DFT results

## NaP4N7 (C2/c)
HSE results
phonon thermal conductivity in the direction of highest conductivity at 300 K from HSE06 Boltzmann transport calculations: 28.78 W/m-K

## Ba₃O₄Zn (R3̄c)
HSE results
calculated minimum direct energy gap: 3.50 eV

## SrPtO3 (Pm-3m)
r²SCAN, for the best-conducting or the mean polarisation results
remark: above a zero of ε1 at 2.34 eV that is too damped to count
ħω_p of the lowest plasmon (most conductive polarisation or polarisation average): 10.58 eV

## Fe₇Ni (Im3̄m)
r²SCAN, from the optical spectrum results
intraband plasma frequency: 5.89 eV